Computed values

Formula & System & Functional & Mean In–N_ring bond distance [Å] & ⟨r(In–OH2)⟩ [Å] & Count of donated hydrogen bonds to outer-sphere water & nHB accepted from outer-shell waters \\
\hline
[In(C₆H₄N₃)(H₂O)₅]²⁺ in aqueous solution & octahedral, singlet, ligand bound by 1 ring N; ligand, in any protonation state: benzotriazole & B3LYP-D4/C-PCM with 12 explicit outer waters & 2.181 & 2.219 & 10 & 5 \\